Calculated properties

rock-salt MgO co-substituted on the Mg site by 2 Zr and 4 Li in 16 formula units, lowest arrangement found, stress-free, space group C2/m, pseudocubic axes a ≤ b ≤ c | PBEsol on r2SCAN+rVV10 geometries (remark: not checked against measurements) | site-averaged aa component of the Li Born effective charge tensor 1.18 e | mean Li BEC along b 1.07 e | mean lithium Born dynamical charge along c 1.07 e | site-averaged aa component of the Mg Born effective charge tensor 1.98 e | mean Mg BEC along b 2.04 e | mean magnesium Born dynamical charge along c 2.04 e
rock-salt MgO co-substituted on the Mg site by 1 B and 1 Li in 16 formula units, lowest arrangement found, stress-free, space group Cm, pseudocubic axes a ≤ b ≤ c | PBEsol on r2SCAN+rVV10 geometries (remark: not checked against measurements) | site-averaged aa component of the Li Born effective charge tensor 1.00 e | mean Li BEC along b 1.00 e | mean lithium Born dynamical charge along c 1.06 e | site-averaged aa component of the O Born effective charge tensor -1.93 e | mean O BEC along b -1.93 e | mean oxygen Born dynamical charge along c -1.93 e